Calculated properties

Ti2Cl3Br3, point defect Pb_Ti in a sheet, on 1 of 8 sublattice sites / DFT (PBE) (remark: doubtful) / work function 5.28 eV
NiAl, (110) film, about 12 Å thick, with Fe for the outermost Al / vdW-DF / work function 4.42 eV
GeBiSbTe4, As substituting for Te (next to 3 Bi and 3 Sb) in a sheet, 6.25% As / r2SCAN meta-GGA (remark: doubtful) / work function 5.29 eV
Ca2SnGe (010) in Amm2, No. 38, 7.0 Å thick film / r2SCAN meta-GGA / work function 3.47 eV
Pt2AgCu3 (010) in Amm2, No. 38, 7.4 Å thick film / rev-vdW-DF2 / work function 5.06 eV
TaWTe4, sheet / DFT (PBEsol) / work function 4.96 eV
TlAs (110) in F-43m, No. 216, 13.5 Å thick film / DFT (PBEsol) / work function 4.65 eV
3R-CaSi2 in R-3m, (10-11) surface, 12.9 Å film / r2SCAN meta-GGA / work function 4.03 eV
ZrTeSe, 2D sheet / DFT (PBEsol) / work function 5.05 eV
tungsten diarsenide (100) in C2/m, No. 12, 12.0 Å thick film / DFT (PBE) / work function 4.62 eV
MnZnS2 (110) in P4/mmm, No. 123, 4.9 Å thick film / DFT-LDA / work function 4.71 eV
δ-TiH2 in Fm-3m, (111) surface, 10.2 Å film / PW91 / work function 4.19 eV